Computed values

Crystal, Space group, System, Method, Remark, Result
Al7BN8, Cm, "point defect Sb_B, ordered alloy", DD-RSH-CAM, this charge state isn't settled, "nearest-neighbour distance dNN of Sb (neighbour: N), charge +2 1.97 angstrom; off-center displacement of Sb (charge state +2) 0.08 angstrom; nearest-neighbour distance dNN of Sb (neighbour: N), charge 0 2.06 angstrom; off-center displacement of Sb (charge state 0) 0.11 angstrom; nearest-neighbour distance dNN of Sb (neighbour: N), charge -2 2.11 angstrom; off-center displacement of Sb (charge state -2) 0.24 angstrom"
ScAl7N8, Cm, "Sb on Al's site, an ordered alloy, on the 2a site with 4 N neighbours at a mean 1.91 Å", HSE, -, "nearest-neighbour distance dNN of Sb (neighbour: N), charge +2 1.96 angstrom; off-center displacement of Sb (charge state +2) 0.03 angstrom; nearest-neighbour distance dNN of Sb (neighbour: N), charge 0 2.05 angstrom; off-center displacement of Sb (charge state 0) 0.06 angstrom; nearest-neighbour distance dNN of Sb (neighbour: N), charge -1 2.18 angstrom; off-center displacement of Sb (charge state -1) 0.22 angstrom"
ordered In0.125Al0.875N, Cm, "point defect Sb_Al, chemically ordered alloy, 2a site, 4 N neighbors, mean bond length 1.91 Å", r²SCAN, -, "nearest-neighbour distance dNN of Sb (neighbour: N), charge +2 1.98 angstrom; off-center displacement of Sb (charge state +2) 0.02 angstrom; nearest-neighbour distance dNN of Sb (neighbour: N), charge 0 2.09 angstrom; off-center displacement of Sb (charge state 0) 0.13 angstrom; nearest-neighbour distance dNN of Sb (neighbour: N), charge -1 2.15 angstrom; off-center displacement of Sb (charge state -1) 0.33 angstrom"